Simulation summary

Q: What does DFT (r2SCAN) give for TiP2O7 in P2_1?
A: The volume is 13.1 Å³/atom.

Q: What does DFT (PBEsol) give for MgAl2 (10-11) in P-3m1 (10.1 Å slab)?
A: The calculated band gap is 0.00 eV.

Q: What does SevenNet-0 (machine-learned potential) give for SrZn2Sb2 (11-20) in P-3m1 (6.7 Å slab)?
A: The surface energy is 0.41 J/m2.

Task: estimate the DFT (r2SCAN) result for Ru2Cu3Al5 in P4/mmm (remark: doubtful).
Answer: density of states within about 0.4 eV of the Fermi level 0.303 states/eV per atom